Calculated properties

DFT-r2SCAN run on YWN₃ (Pmc2₁, orthorhombic) finished: εs = 23.0